Simulation summary

TiTaCo₆ in No. 225 by DFT-PBEsol → bulk modulus 258 GPa
Y₂FeRu in No. 139 by DFT-r2SCAN → density 6.76 g/cm³, energy above competing phases 199 meV/atom, cohesive energy 4.85 eV/atom, states at Fermi level 0.43 per eV per atom
cascandite (CaScSi₃O₈(OH)) by DFT-r2SCAN → formation energy -3.07 eV per atom
Ti₆Mn₉Ga₂Si in No. 182 by DFT-PBEsol → net magnetic moment 0.00 μB per atom
Li₂MgTiCu₂Ga₂ in No. 115 by DFT-PBEsol → shear modulus 59 GPa, Young's modulus 145 GPa
Sr₂MnOS₃ in No. 1 by DFT-r2SCAN → formation energy -2.01 eV per atom
half-Heusler FeNiSb, double counting: fixed, bands: r2scan, kelvin: 600 by r2SCAN+DMFT at 600 K with a fixed double counting → magnetic ions' share of the states at the poorer edge of the gap by DMFT, taken as 0 if there is no gap or a wide band sets it 0.00 %, mean lasting moment of the Fe atoms by DMFT 2.61 μB
NaIn₂Bi in No. 139 by r2SCAN+rVV10 → net magnetic moment 0.00 μB per atom
BaCuTiTe3 in Cmcm, (011) surface by DFT-PBEsol → surface energy 0.35 J/m²
KSiB3 in R-3m, (0001) surface by DFT-r2SCAN → surface energy 0.88 J/m²
Au₂Sn₂O₃ in No. 1 by r2SCAN+rVV10 → formation energy -1.23 eV per atom
CaB2O4 in P63, (10-11) surface by DFT-r2SCAN → surface energy 1.02 J/m²
HgZn4Se5 in C2 by HSE06, with r2SCAN's spin-orbit correction → computed band gap in the cell 1.63 eV
LiTi2VS4 in P-3m1 by DFT-r2SCAN → formation energy -1.52 eV per atom
Cu₂WSe₄ (copper tungsten selenide) in No. 121 by r2SCAN+rVV10 → net magnetic moment 0.00 μB per atom
Li₃In₂Se₄F in No. 8 by DFT-r2SCAN → net magnetic moment 0.00 μB per atom